Calculated properties

According to PBEsol, HfNb2VO8 in Cmmm, orthorhombic has a net magnetic moment μ of 0.2 Bohr magnetons per atom.
At the PBEsol level, a sheet of CoCrS2Br2 shows a net magnetic moment μ of 0.5 Bohr magnetons per atom.
According to r²SCAN, Cr2GeO4F2 in Pnma (remark: not the ground state) has a net magnetic moment μ of 0.7 Bohr magnetons per atom.
At the r²SCAN level, TiV2NbO8 in Pmmm, orthorhombic shows a net magnetic moment μ of 0.2 Bohr magnetons per atom.
At the PBE+D3(BJ) level, W3VS8 in P-6m2 shows a net magnetic moment μ of 0.1 Bohr magnetons per atom.
At the PBE level, rutile-type VF2 (+1% biaxial (001) strain at constant perpendicular cell length) shows a net magnetic moment μ of 1.0 Bohr magnetons per atom.
According to r²SCAN, Cr2Se3 in R-3 (on the lattice of Cr2S3) has a net magnetic moment μ of 0.0 Bohr magnetons per atom.
According to PBE, SbVAs2I2 in P-6m2 has a net magnetic moment μ of 0.2 Bohr magnetons per atom.
At the HSE06 level, InVSe4 in P21/c, monoclinic (FM) shows a net magnetic moment μ of 0.3 Bohr magnetons per atom.
According to LDA, MoMn3O8 in P2/m, monoclinic (biaxially strained by +2% in the (001) plane) has a net magnetic moment μ of 0.3 Bohr magnetons per atom.
According to PBE, Bi2MnFeO6 in P4/mmm, tetragonal has a net magnetic moment μ of 0.7 Bohr magnetons per atom.
According to LAK, HfCrNO in R3m, rhombohedral has a net magnetic moment μ of 0.3 Bohr magnetons per atom.
At the r²SCAN level, Ni2In3V3O14 in P31m shows a net magnetic moment μ of 0.0 Bohr magnetons per atom.
At the LDA level, VMoSSe3 in P3m1 shows a net magnetic moment μ of 0.1 Bohr magnetons per atom.
When FePt3 (disordered, Fm-3m) at ambient pressure is measured, the saturation moment per atom is 1 μB (disordered by plastic deformation, 24.9 at.% Fe). According to RPBE, FePt3 in P4/mmm, tetragonal (at 1.5 GPa) has a net magnetic moment μ of 0.0 Bohr magnetons per atom.
According to r²SCAN, a nanosheet of NiIBr has a net magnetic moment μ of 0.7 Bohr magnetons per atom.